Computed values

crystal	symmetry	method	result
Pt3Ag5	R-3m	PET-MAD-S 1.6 (machine-learned potential)	E_form -0.02 eV atom⁻¹
Y2Pt10Cd3Ga	Amm2	SCAN+rVV10	DOS within ~0.4 eV of EF 0.470 states/eV per atom
MgAgAlSe3	Cm	DFT (LDA)	computed electronic band gap 0.67 eV
Ti8Rh	I4/mmm	rVV10	volume per atom 16.6 Å^3/atom